Simulation summary

CuAl2-type Ta2Ni (I4/mcm), +1% biaxial strain in the (100) plane | DFT-HSE06 | density of states N(E) averaged over approximately E$_{F}$ ± 0.2 eV 0.704 states/eV per atom | E$_{strain}$ 3.331 meV per atom | mean in-plane normal stress in the tension-positive convention 3.381 GPa
Cu$_{3}$Ni (Pmm2, No. 25), with the lattice vectors of Cu$_{3}$Al | revTPSS | density of states N(E) averaged over approximately E$_{F}$ ± 0.2 eV 0.482 states/eV per atom | average band velocity magnitude at E$_{F}$ 4.654 10⁵ m/s
WCrN (P4/nmm, No. 129) | DFT-PBEsol | density of states N(E) averaged over approximately E$_{F}$ ± 0.2 eV 0.493 states/eV per atom | Hill-averaged shear modulus G$_{H}$ 162.2 GPa | VRH-averaged elastic modulus E 420.9 GPa | second-order elastic constant C$_{11}$ 591.7 GPa | second-order elastic constant C$_{12}$ 337.5 GPa | second-order elastic constant C$_{13}$ 176.7 GPa
V$_{2}$NbFe (Fm$\bar{3}$m, No. 225) | revTPSS | density of states N(E) averaged over approximately E$_{F}$ ± 0.2 eV 0.684 states/eV per atom | average band velocity magnitude at E$_{F}$ 3.977 10⁵ m/s
TiNb$_{2}$Si$_{2}$C$_{5}$ (P3m1, No. 156) | MS-PBEl | density of states N(E) averaged over approximately E$_{F}$ ± 0.2 eV 0.366 states/eV per atom
MoIr (P4/mmm, No. 123) | DFT-PBEsol | density of states N(E) averaged over approximately E$_{F}$ ± 0.2 eV 0.516 states/eV per atom | average band velocity magnitude at E$_{F}$ 7.418 10⁵ m/s
K$_{2}$NbRuO$_{6}$ (P4/mmm, No. 123) | DFT-PBEsol | density of states N(E) averaged over approximately E$_{F}$ ± 0.2 eV 0.381 states/eV per atom | spin polarisation near the Fermi level 3.10 % | largest single-site spin moment (m$_{max}$) 0.240 μ_B
Pd8Te (I4/mmm), -2% uniaxial strain along [001] | DFT-HSE06 | density of states N(E) averaged over approximately E$_{F}$ ± 0.2 eV 0.636 states/eV per atom | E$_{strain}$ 1.327 meV per atom | uniaxial stress σ (positive in tension) -1.161 GPa
NbO (Pm-3m) | r2SCAN+rVV10 | density of states N(E) averaged over approximately E$_{F}$ ± 0.2 eV 0.342 states/eV per atom
Ti$_{4}$IrZn$_{3}$ (P4/mmm, No. 123) | DFT-HSE06 | density of states N(E) averaged over approximately E$_{F}$ ± 0.2 eV 0.484 states/eV per atom | Hill-averaged shear modulus G$_{H}$ 53.44 GPa | VRH-averaged elastic modulus E 143.4 GPa | second-order elastic constant C$_{11}$ 275.8 GPa | second-order elastic constant C$_{12}$ 51.62 GPa | second-order elastic constant C$_{13}$ 130.1 GPa
TiTaZn$_{4}$ (P4/mmm, No. 123) | rev-vdW-DF2 | density of states N(E) averaged over approximately E$_{F}$ ± 0.2 eV 0.482 states/eV per atom
WAlO$_{4}$ (Cmmm, No. 65) | rSCAN | density of states N(E) averaged over approximately E$_{F}$ ± 0.2 eV 0.162 states/eV per atom
ordered Sn$_{0.25}$Si$_{0.75}$ (R$\bar{3}$m, No. 166), with the lattice vectors of GeSi$_{3}$ | r2SCAN+rVV10 | density of states N(E) averaged over approximately E$_{F}$ ± 0.2 eV 0.057 states/eV per atom
Pd$_{3}$Sn (Pmmn, No. 59), with the lattice vectors of Ag$_{3}$Sn | DFT (LDA) | density of states N(E) averaged over approximately E$_{F}$ ± 0.2 eV 0.455 states/eV per atom
Sc$_{3}$Ir$_{2}$Ga (P4/mmm, No. 123) | LAK (remark: doubtful) | density of states N(E) averaged over approximately E$_{F}$ ± 0.2 eV 0.363 states/eV per atom
ZnNi2Ga (P4/mmm) | DFT-PBEsol | density of states N(E) averaged over approximately E$_{F}$ ± 0.2 eV 0.539 states/eV per atom | average band velocity magnitude at E$_{F}$ 5.169 10⁵ m/s | Hill-averaged shear modulus G$_{H}$ 39.17 GPa | VRH-averaged elastic modulus E 109.3 GPa | second-order elastic constant C$_{11}$ 180.1 GPa | second-order elastic constant C$_{12}$ 171.4 GPa